Simulation summary

Compound, Space group, System, Method, Remark, Result
Cr6CuPt, Pm-3, 1 + 1 superlattice, SevenNet-0 (machine-learned potential), -, Debye characteristic temperature from elastic data 273.2 K
Ta2WAl, P4/mmm, -, MS2, -, density of states within about 0.4 eV of the Fermi energy 0.587 states/eV per atom
ordered Ga2Se2Te0.5S0.5, Pmm2, 2 + 2 superlattice, DFT-PBEsol, -, incompressibility 25 GPa
TlAgSe, P4/nmm, -, DFT-r2SCAN, -, median optical transition energy E_med 3.105 eV
CoNiCuSn, Pm, 2 + 2 superlattice, DFT-PBEsol, -, ρ_calc 9.778 g cm⁻³; mean NN distance 2.522 angstrom; a-axis length 5.248 angstrom; b-axis lattice constant 4.214 angstrom; c-axis length 9.212 angstrom; cell angle beta (conventional cell) 90.14 deg
NbSnAs, P4/nmm, -, MGGAC, -, density of states within about 0.4 eV of the Fermi energy 0.302 states/eV per atom
CuInSeS, Pmm2, 1 + 1 superlattice, DFT-PBEsol, -, V/N 22 Å³ per atom
ordered ScCu2Al1.5Ga1.5, P6/mmm, 1 + 1 superlattice, PET-OMAD-S (machine-learned potential), -, arithmetic mean of the Voigt and Reuss shear moduli 61.50 GPa; VRH Young's modulus 153.1 GPa; C11 171.4 GPa; C12 60.33 GPa; C13 52.08 GPa; C33 234.4 GPa
Sr2InSi, Amm2, -, WC, doubtful: it includes the strain energy of another functional's geometry, E_f -0.5 eV/atom
Ni5CuIn2, R-3m, -, DFT-HSE06, -, density of states within about 0.4 eV of the Fermi energy 0.427 states/eV per atom
NiO2, -, "sheet, two layers, parallel, O over a deeper O", HISS, -, conduction band minimum below the vacuum level 6.9 eV
WFeCo4, F-43m, -, DFT-HSE06, doubtful: it includes the strain energy of another functional's geometry, E_f 0.2 eV/atom
CoAu2Ni2, I4mm, -, DFT-PBEsol, -, net magnetization 0.5 μB per atom
iron dichloride (FeCl2), -, 2D slab, r²SCAN+rVV10, -, net magnetization 1.3 μB per atom
Y5B, R-3m, -, vdW-DF-C09, -, density of states within about 0.4 eV of the Fermi energy 1.529 states/eV per atom
LaYZn2As2O2, P4mm, 1 + 1 superlattice, TASK, -, effective mass of electrons 0.25 m_e
Hf3N, R-3c, -, SevenNet-l3i5 (machine-learned potential), -, V/N 17 Å³ per atom
Sc4CoZnAlGa, R3m, 1 + 1 superlattice, DFT-r2SCAN, -, calculated bandgap energy 0.0 eV
RuNi, P4/nmm, -, r²SCAN+rVV10, -, density of states within about 0.4 eV of the Fermi energy 1.316 states/eV per atom
Y2CSe, R3m, -, DFT-HSE06, -, V/N 20 Å³ per atom
ZnGa2Se4, P-42m, -, DFT (LDA), doubtful: it includes the strain energy of another functional's geometry, E_f -0.6 eV/atom
K2ZrTiO6, Cm, 1 + 1 superlattice, DFT-r2SCAN, -, V/N 13 Å³ per atom
Ag2B, P63/mmc, -, DFT-PBEsol, -, incompressibility 130 GPa
Cd4MgHgSe4Te2, Pmn21, 2 + 2 superlattice, DFT-PBEsol, -, V/N 30 Å³ per atom
Fe3AlSiGe, P4/mmm, 1 + 1 superlattice, DFT (LDA), doubtful: it includes the strain energy of another functional's geometry, E_f -0.4 eV/atom
TaWS4, R3m, 1 + 1 superlattice, DFT (LDA), -, V/N 17 Å³ per atom
ordered LaPdGa2Si0.5Ge0.5, Pmn21, 2 + 2 superlattice, DFT-r2SCAN, -, density of states within about 0.4 eV of the Fermi energy 0.269 states/eV per atom
Al2NbVO8, F-43m, 1 + 1 superlattice, DFT-HSE06, -, calculated bandgap energy 4.4 eV
Y2PdAl, Amm2, -, DFT-r2SCAN, -, ρ_calc 5.441 g cm⁻³; mean NN distance 2.880 angstrom; a-axis length 4.445 angstrom; b-axis lattice constant 3.832 angstrom; c-axis length 11.15 angstrom; mean nearest-neighbour (NN) distance of palladium for a coordination number of 2 2.711 angstrom
CaLaCuSe3, P21/m, -, DFT-PBEsol, -, effective mass of electrons 0.56 m_e
TiCrMn, I4mm, -, SCAN+rVV10, -, E_f 0.0 eV/atom
TiTaV2Ge2, P4mm, -, PET-OMat-S (machine-learned potential), -, E_f -0.5 eV/atom